DFT results

Task: estimate the HSE06 result for a random alloy of Hg0.886Zn0.114Te (F-43m).
Answer: calculated Eg (with SOC) 0.00 eV and calculated Eg bowing factor 0.23 eV

Task: estimate the r2SCAN+rVV10 with HSE06 band edges result for Tb on Ba's site in Ba2ZnSb2 (Ibam) (remark: 4f levels left out).
Answer: E(+1/0) - E_VBM 0.77 eV and E_CBM - E(+1/0) 0.03 eV

Q: What does r²SCAN give for BaV8O16 (P-1)?
A: The magnetic moment is 0.40 Bohr magnetons per atom.

Q: What does HSE06 give for Li_{i} in vanadia (Cc) (remark: further charges may be stable)?
A: The E(+1/0) - E_VBM is 2.34 eV and the E_CBM - E(+1/0) is 0.63 eV.

Q: What does r2SCAN+rVV10 give for the (110) face of Ca4GeSe5 (I4) (top layer GeSe, then CaSe, from the bulk band edges)?
A: The ionization potential is 5.76 eV.

Q: What does r2SCAN with HSE06 band edges give for Se_{S} in Pt2RbS3 (R-3m) (under the most favorable growth conditions for the defect)?
A: The energy of formation for net charge 0 with the electron chemical potential at the VBM is 0.06 eV, the energy of formation for net charge -1 with the electron chemical potential at the VBM is 2.59 eV and the energy of formation for net charge -2 with the electron chemical potential at the VBM is 5.37 eV.

Task: estimate the r²SCAN result for Sr4V2O9 (P-3c1).
Answer: E_f -2.87 eV per atom

Task: estimate the r²SCAN result for neutral Vac_{P} in AsGa4P3 (P-43m) (under phosphorus-rich conditions).
Answer: E_f 3.89 eV